Compound	Space group	System	Functional	Energy difference ΔE with respect to the unstrained lattice [meV/atom]	Mean in-plane normal stress in the tension-positive convention [GPa]
lanthanum sesquioxide (La2O3)	P6/mmm, No. 191	(0001)-plane biaxial strain: -1%	MACE-MPA-0 (machine-learned potential)	2.406	-1.701